{"compound": "clean amorphous InGaZnO4 surface", "system": "F atom (bonded to Xe, and to Ga of the surface) of intact adsorbed XeF2, surface concentration Γ = 0.86 nm⁻²", "method": "r2SCAN+rVV10", "remark": "one small patch, and a learned potential made the glass; at best metastable, as a reacted form is lower", "bond length F-Xe [Å]": 2.04, "bond length F-Ga (to the surface) [Å]": 2.13, "height above the adsorbate-free surface's top heavy atom [Å]": -0.5}
{"compound": "reaction OsOF2(g) + e⁻ → OsOF⁻(g) + F(g)", "method": "ωB97M-V//ωB97X-D3(BJ)", "remark": "not checked against measurements", "thermochemical threshold energy at 0 K [eV]": 2.10}
{"compound": "wurtzite GaN", "system": "Ba at the Ga position (Ba_{Ga})", "method": "DD-RSH-CAM", "remark": "this method missed its lab check", "highest stable charge [e]": 1, "lowest stable charge [e]": -1}
{"compound": "the gas-phase reaction SbF2 → SbF + F", "method": "CCSD(T)//PBE0-D3(BJ)", "bond dissociation enthalpy at 298 K [kJ/mol]": 431.2}
{"compound": "amorphous In-Ga-Zn oxide (In:Ga:Zn = 10:1:1)", "system": "O atom (bonded to 2 Ga and 1 Zn; 3.29 Å from the defect) at an O vacancy holding two H (charge +2; as one H on metal and a hydroxyl; the missing O was bonded to 2 In, 1 Ga and 1 Zn; nearest metals In at 2.1 Å, Zn at 2.2 Å, In at 2.2 Å, Ga at 2.4 Å and Ga at 3.7 Å)", "method": "DFT (r2SCAN)", "remark": "not checked against measurements; a learned potential made the glass; without the cell's charged background, about 0.2 eV higher per unit of positive charge; with the core hole its sign may differ", "initial-state O 1s binding-energy shift (relative to its element's mean in the defect-free film) [eV]": 0.57, "initial-state O 1s binding-energy shift (relative to the same atom without the defect) [eV]": 0.15}
{"compound": "W(CO)3 surface species on an WSi2(112) slab (tetragonal, Si-terminated)", "method": "r2SCAN+rVV10//rev-vdW-DF2", "remark": "the same calculation in rev-vdW-DF2 missed its lab check", "formation energy (against W(s), CH4(g), H2O(g) and H2(g)) [eV]": 4.70}
{"compound": "Sc-doped polar orthorhombic ZrO2 (Pca2₁) with Sc on 6.25% of cation sites and charge-compensating vacancies on 1.56% of O sites", "system": "(111) film, -2% biaxial strain, Zr30Sc2O63 SQS cell, single domain, axis 1 = long axis, axis 3 ∥ P (fluorite reference)", "method": "DFT (r2SCAN)", "remark": "not checked against measurements", "piezoelectric constant e33 [C/m²]": -1.61, "piezoelectric constant e31 [C/m²]": -1.03, "piezoelectric constant e32 [C/m²]": -1.83, "piezoelectric constant e15 [C/m²]": -0.14, "piezoelectric constant e24 [C/m²]": 0.76}
{"compound": "B13C2", "space_group": "R-3m", "method": "rev-vdW-DF2", "remark": "not checked against measurements", "energy of formation [eV per atom]": -0.1}
{"compound": "clean Si(001)-2×1", "system": "band of the Ge-Si stretch of SiH2 bonded to Ge and Si (mixed with the rock of SiH2 bonded to Ge and Si; rock of SiH3 bonded to Si; 2 modes per cell) at the reacting site after the step Si2H6(g) → Si2H5* + H* (at neighbouring atoms of two dimers in one row (bare Si and bare Ge)), 2.4 nm² cell", "method": "rev-vdW-DF2", "remark": "the product may have lower forms", "harmonic wavenumber (intensity-weighted mean) [cm-1]": 322}
{"compound": "pristine Co(0001)", "system": "ordered monolayer of the amine C4H11N (R-NH2 → RNH2*, R = butyl), 4.76 molecules/nm², 1 per cell", "method": "optB88-vdW on rev-vdW-DF2 geometries", "remark": "not checked against measurements; noisy by about 0.05 eV", "work function of the uncoated surface [eV]": 5.24}
{"compound": "BH2N(C(CH3)(NCH3))(CH3) adsorbed on Cu(111)", "method": "rev-vdW-DF2", "remark": "this method missed its lab check on binding energies", "harmonic free energy of adsorption at 10 Pa (200 °C) [eV]": 0.30, "harmonic free energy of adsorption at 10 Pa (300 °C) [eV]": 0.60, "harmonic free energy of adsorption at 10 Pa (400 °C) [eV]": 0.90}
{"compound": "the aqueous conversion of [Cr(SO4)(H2O)5]⁺ (octahedral, quartet, ligand bound by 1 sulfuryl O) to [Cr(SO4)(H2O)4]⁺ (octahedral, quartet, ligand bound by 2 sulfuryl O)", "system": "balanced by liquid water; ligand, in any protonation state: sulfate", "method": "r2SCAN-D4/SMD//B3LYP-D4 with no outer waters", "remark": "not checked against measurements", "standard Gibbs energy change at 25 °C [kJ/mol]": 9.4}